First-principles data

titanium disilicide (space group #70), random substitution of titanium by zirconium, Ti-site fraction 36%, overall site fraction 11.9/100 by GGA-PBEsol => smallest nearest-neighbour separation between zirconium atoms 3.19 Å, closest Zr···Ti contact 3.18 Å, closest Zr···Si contact 2.59 Å, smallest nearest-neighbour separation between titanium atoms 3.17 Å, closest Ti···Si contact 2.51 Å, smallest nearest-neighbour separation between silicon atoms 2.48 Å